{"compound": "single gas-phase pair of neutral Sr and W atoms", "system": "lowest electronic state found, unrestricted calculation", "method": "scalar-relativistic LDA", "remark": "unlike r2SCAN's", "net number of unpaired electrons at 1.5 Å": 2, "net number of unpaired electrons at 1.6 Å": 2, "net number of unpaired electrons at 1.8 Å": 2, "net number of unpaired electrons at 2 Å": 2}